r²SCAN gives TiV2MoSe6 (R3, #146) (remark: doubtful; without LO-TO splitting) a highest zone-center phonon frequency of 261 cm⁻¹. r²SCAN gives SrPbS2O8 (P-3m1) (remark: without LO-TO splitting) a highest zone-center phonon frequency of 1193 cm⁻¹. r²SCAN predicts that Cd4ZnS4Se (R3m) (remark: without LO-TO splitting) has a highest zone-center phonon frequency of 320 cm⁻¹. HSE06 predicts that MgHg2Zn2Se5 (I-4m2) (remark: without LO-TO splitting) has a highest zone-center phonon frequency of 314 cm⁻¹. PBEsol gives AlGeO3 (P-31m, #162) (under 5 GPa) (remark: without LO-TO splitting) a highest zone-center phonon frequency of 817 cm⁻¹. r²SCAN+D3(BJ) predicts that NiO2 (nickel dioxide) (P6_3mc, #186) (-0.75% (0001) biaxial strain) (remark: without LO-TO splitting) has a highest zone-center phonon frequency of 702 cm⁻¹. PET-MAD-S 1.6 (machine-learned potential) gives Hg4Se3Te (R-3m, #166) (remark: without LO-TO splitting) a highest zone-center phonon frequency of 136 cm⁻¹. HISS gives Ta2Si (ditantalum silicide) (I4/mcm, #140) (+2.4% axial strain in the [100] direction) (remark: without LO-TO splitting) a highest zone-center phonon frequency of 458 cm⁻¹.